formula & case & functional & remark & C 1s XPS binding energy shift from the pristine host (initial-state approximation, one atom 3.4 Å away from the defect center) [eV] & Si 2p XPS binding energy shift from the pristine host (initial-state approximation, one atom 3.5 Å away from the defect center) [eV] & C 1s XPS binding energy shift from the pristine host (initial-state approximation, one atom 3.5 Å away from the defect center) [eV] & Si 2p XPS binding energy shift from the pristine host (initial-state approximation, one atom 4.0 Å away from the defect center) [eV] & silicon 2p initial-state core-level shift (CLS) in binding energy with respect to the pristine crystal, for the one atom with the lower value among 2 inequivalent types 4.1 Å from the center of the defect [eV] & Si 2p BE shift vs. defect-free bulk in the initial-state approximation (single atom 4.1 Å from the defect centre, higher-valued of 2 environments at this distance) [eV] \\
\hline
4H-silicon carbide & phosphorus–scandium defect pair (P$_{Si}$–Sc$_{Si}$), 4H phase, q = 0, Si lattice site with 4 Si–C distances of 1.88–1.89 Å & r2SCAN & such values missed their lab check & 0.23 & -0.17 & -1.07 & 0.19 & -0.21 & 0.18 \\